Calculated properties

VTcSe4 (Cm) was studied in r²SCAN+rVV10, where its N_3d(EF) of V in states/(eV·V atom) equals 0.61, its N_4d(EF) of Tc in states/(eV·Tc atom) equals 0.43 and its N_4p(EF) of Se in states/(eV·Se atom) equals 0.24.

Y3ScAg4 intermetallic (P4/mmm) was studied in DFT (r2SCAN), where its electric field gradient Vzz at Sc equals 1.02 ×10²¹ V/m², its Sc-site field-gradient asymmetry parameter equals 0.00, its absolute value of the nuclear quadrupole coupling constant of scandium equals 5.41 MHz and its highest nuclear quadrupole resonance frequency of scandium equals 1.16 MHz.

YSc2Al6 intermetallic (P6/mmm) was studied in DFT (r2SCAN), where its electric field gradient Vzz at Y equals -6.25 ×10²¹ V/m², its Y-site field-gradient asymmetry parameter equals 0.00, its electric field gradient Vzz at Sc equals -2.88 ×10²¹ V/m², its Sc-site field-gradient asymmetry parameter equals 0.00, its absolute value of the nuclear quadrupole coupling constant of scandium equals 15.3 MHz and its highest nuclear quadrupole resonance frequency of scandium equals 3.28 MHz.

indium rhodium oxide (In2Rh3O8) (C2/m) was studied in hybrid DFT (HSE06), where its calculated electronic band gap equals 0.60 eV.

Within DFT (r2SCAN), La2CuN2 (I4/mmm) (remark: metallic, and in good metals electrons carry most of the heat) is found to have a Wiedemann–Franz electronic thermal conductivity at room temperature of 33 W/(m·K), a K/μ of 1.84, a vl of 5.21 km/s, a transverse sound velocity of 2.92 km/s, an average elastic wave velocity vm of 3.25 km/s, a Debye temperature (ΘD) of 374 K and a minimum lattice contribution to the thermal conductivity of 0.92 W/(m·K).

Within r²SCAN+rVV10, lead protactinium bromide (PbPaBr6) (R-3) is found to have a calculated electronic band gap of 1.09 eV.

Within r²SCAN+U, magnesium manganese fluoride (MgMn2F6) (P4_2/mnm) is found to have a K/μ of 2.77, a vl of 6.27 km/s, a transverse sound velocity of 3.10 km/s, an average elastic wave velocity vm of 3.48 km/s, a Debye temperature (ΘD) of 448 K and a minimum lattice contribution to the thermal conductivity of 1.3 W/(m·K).

Within DFT (r2SCAN), Mg3Cu intermetallic (Pnma) is found to have a ρλ product along the least favorable axis of 18.1 ×10⁻¹⁶ Ω m².